hydroxylated α-cristobalite SiO₂(101) (single silanols, 4.9 OH/nm²), band of the O-H stretch of hydrogen-bonded OH bonded to Si (one mode per cell) at the reacting site after the step O-HfBr3* + NH3 → O-HfBr2(NH2)* + HBr (earlier: HfBr4 binds at O-H and loses Br as HBr), 1.6 nm² cell / DFT (PBEsol) (remark: such values missed their lab check in r2SCAN+rVV10; another conformer than in r2SCAN+rVV10; the product may have lower forms) / ω_harm: 2748 cm^-1